Computed values

At the r²SCAN level, Ir2NTa4 (Fd-3m, cubic) shows an imaginary dielectric function ε2 (interband only) at 3 eV of 13 and an imaginary dielectric function ε2 (interband only) at 5 eV of 14. According to r²SCAN, Co2MnTi3 (P4/mmm, tetragonal) has an imaginary dielectric function ε2 (interband only) at 0.5 eV of 26, an imaginary dielectric function ε2 (interband only) at 0.75 eV of 19, an imaginary dielectric function ε2 (interband only) at 1 eV of 16, an imaginary dielectric function ε2 (interband only) at 1.25 eV of 19, an imaginary dielectric function ε2 (interband only) at 1.5 eV of 23 and an imaginary dielectric function ε2 (interband only) at 2 eV of 26. At the r2SCAN+rVV10 level, PdSiTe4 (Cmc2_1, orthorhombic) shows an imaginary dielectric function ε2 (interband only) at 3 eV of 13 and an imaginary dielectric function ε2 (interband only) at 5 eV of 6.9. According to r2SCAN+rVV10, Ge2SbTe3Y6 (C2/m, monoclinic) has an imaginary dielectric function ε2 (interband only) at 3 eV of 8.7 and an imaginary dielectric function ε2 (interband only) at 5 eV of 10.